Formula	Symmetry	Case	Theory	Remark	Result
Ba2YAg5S6	C2/m	-	DFT (PBEsol)	-	theoretical lowest direct bandgap 1.341 eV
SrPbTi2SnO8	Cm	with the lattice vectors of SrCaTi2SnO8	hybrid DFT (HSE06)	without LO-TO splitting	highest optical phonon frequency at Γ 702 cm^-1
In5AlAs6	Pmm2	-	PET-OMAD-S (machine-learned potential)	-	frequency of the lowest Γ-point optical mode (negative values denote imaginary frequencies) 39.26 cm^-1; directionally averaged lattice thermal conductivity κ_L at 300 K 10.30 W/m·K; direction-averaged lattice contribution to the thermal conductivity at 300 K with every element isotopically pure 10.32 W/m·K
La4Ir4NiPd	C2/m	-	optB88-vdW	-	density of states N(E) averaged over approximately E_F ± 0.4 eV 0.636 states/eV per atom
Sr2CdSb2	Cmc21	uniaxial strain ε = +1% along [001]	DFT (PBEsol)	-	average volume per atom 33 Å3/atom
PtS2Cl2	C2/m	+2.4% uniaxial strain along [010]	rev-vdW-DF2	-	average volume per atom 21 Å3/atom
AuGePSe	R3m	-	OFR2	-	density of states N(E) averaged over approximately E_F ± 0.2 eV 0.189 states/eV per atom; Fermi velocity averaged over the Fermi surface 4.371 10⁵ m/s
Cu3Te2	P4mm	-	HSEsol+SOC	-	theoretical VBM–CBM gap 0.0 eV
ordered Mg0.75Zn0.25Se	P-43m	-	HLE16	-	relative permittivity ε_r (electronic contribution, averaged over directions) 3.976; long-wavelength refractive index n_∞ averaged over polarisation directions 1.994; Δn (n_e − n_o) 0.000
BaMn2Sb2	I4/mmm	uniaxial strain ε = +3% along [100]	HSE12s	not the ground state; doubtful	strain energy per atom 6.260 meV atom⁻¹; longitudinal stress in uniaxial tension (+) or compression (−) 2.188 GPa
ordered FrCdBr0.5Cl2.5	Amm2	-	r2SCAN+rVV10	-	enthalpy of formation -1.8 eV per atom
ordered Ge0.25Si0.75	P-6m2	(0001)-plane biaxial strain: -2%	SOGGA11-X	-	theoretical VBM–CBM gap 2.6 eV